First-principles data

Ag3NbS2TeSe (Cm, no. 8) | DFT-r2SCAN | total (electronic + ionic) dielectric constant 5.8
Mg2Cd2HgS5 (Imm2, no. 44) | DFT-r2SCAN | total (electronic + ionic) dielectric constant 9.4
CsNa2BiBr6 (R3, no. 146), +2.4% biaxial strain in the (0001) plane | DFT-r2SCAN | total (electronic + ionic) dielectric constant 8.7
SrCa3S4 (P4/mmm, no. 123), -1.5% uniaxial strain along [110] | r2SCAN+D3(BJ) | total (electronic + ionic) dielectric constant 10.8
CaAl2Se4 (I422) | r2SCAN+D3(BJ)-ATM | total (electronic + ionic) dielectric constant 12.8
NaBiSn2O6 (R3, no. 146) | r2SCAN+D3(BJ)-ATM | total (electronic + ionic) dielectric constant 19.0
K2Li4LaAcAs4 (C2/m, no. 12), +0.5% biaxial strain in the (001) plane | DFT-PBEsol (remark: doubtful) | total (electronic + ionic) dielectric constant 20.8
SrInGaSnO6 (R3, no. 146) | DFT-PBEsol | total (electronic + ionic) dielectric constant 13.5